Computed values

Compound; Symmetry; System; Method; Remark; Result
GaZnAuSr; R3m, No. 160; -; WC; -; "N(E) within ~0.2 eV of EF 0.599 states/eV per atom; mean Fermi speed 5.022 10⁵ m/s"
hexagonal lanthanum oxide; P-3m1, No. 164; +3% uniaxial strain along [11-20], other dimensions held; r2SCAN; -; "nearest-neighbor distance averaged over all atoms 2.458 Å; minimum first-shell coordination distance d_min of La 2.395 Å; longest La–X distance (X = first-shell neighbor) 2.785 Å"
PdNi3; I4/mmm, No. 139; -; PBEsol; -; bulk modulus B 219 GPa
Hg4SSe2Te; Pmm2; -; LDA; -; bulk modulus B 55 GPa
sodium hexafluorotantalate; P4_2/mcm, No. 132; -; vdW-DF; -; harmonic average of the effective mass of holes over crystal directions 4.553 m_0
cadmium cyanamide; C2/m, No. 12; -; PET-OMAD-S (machine-learned potential); -; "GH 21.48 GPa; polycrystalline Young's modulus (Hill) 59.81 GPa; Poisson's ratio (Voigt–Reuss–Hill average) 0.392; longitudinal wave velocity of the polycrystalline aggregate 4.998 km/s; speed of sound (shear waves, polycrystal) 2.105 km/s; Debye temperature from elastic constants 301.0 K"
Ba2AuBi; Fm-3m; -; r2SCAN; without LO-TO splitting; highest phonon wavenumber at q = 0 (without LO–TO splitting) 84 cm-1
Hf3ZrGe4Sb4; I4mm; -; PET-OMAD-S (machine-learned potential); -; formation energy from the elements -0.6 eV atom⁻¹
In2AgAsTe2; I-4m2, No. 119; -; r2SCAN; without LO-TO splitting; highest phonon wavenumber at q = 0 (without LO–TO splitting) 204 cm-1
V2Nb2Ta; Cm, No. 8; -; PET-MAD-S 1.6 (machine-learned potential); -; cell volume per atom 16 Å^3/atom
NaLiSnF6; P312; on the lattice of NaLiTiF6; PBEsol; -; "frequency of the lowest Γ-point optical mode (negative values denote imaginary frequencies) 94.37 cm-1; average high-frequency dielectric constant 2.196; direction-averaged n(0) 1.482; signed birefringence (nε − nω) -0.001"
SrHN; Pnma; -; PBEsol; -; ε(0) 38